Mo(C2H4)Cl4* dissociation into MoCl4* and C2H4* on Mo(110)
functional: optB88-vdW//rev-vdW-DF2
remark: the same calculation in rev-vdW-DF2 missed its lab check; no saddle was found on the path
energy barrier of the proposed pathway from the adsorbed reactant: 0.69 eV